Simulation summary

KTl2Br4 (P2/m)
functional: r²SCAN+rVV10
net spin moment: 0.00 Bohr magnetons per atom

Na4Ce3PaSe8 (R-3m)
functional: r²SCAN+rVV10
net spin moment: 0.31 Bohr magnetons per atom

U2VSe6 (C2/m)
functional: r²SCAN+rVV10
net spin moment: 0.56 Bohr magnetons per atom

Ti4CuZn5 (P4/mmm)
functional: r²SCAN
net spin moment: 0.01 Bohr magnetons per atom

LaY4Sc2 (P1)
functional: r²SCAN
net spin moment: 0.00 Bohr magnetons per atom

Na3Np2PuSe6 (C2/m)
functional: r²SCAN+rVV10
net spin moment: 1.08 Bohr magnetons per atom

C10H8MnN6O4S2 (P-1)
functional: r²SCAN+rVV10
net spin moment: 0.00 Bohr magnetons per atom

La5Mg2Sn (I4/mmm)
functional: r²SCAN
net spin moment: 0.00 Bohr magnetons per atom

C16H12Cl4CuN2O5 (P-1)
functional: r²SCAN+rVV10
net spin moment: 0.03 Bohr magnetons per atom

V6MnFe (Pm-3)
functional: r²SCAN
net spin moment: 0.21 Bohr magnetons per atom

Fe5Ir6Ga (Cmmm)
functional: r²SCAN
net spin moment: 0.00 Bohr magnetons per atom

KUWO6 (Imma)
functional: r²SCAN+U
net spin moment: 0.00 Bohr magnetons per atom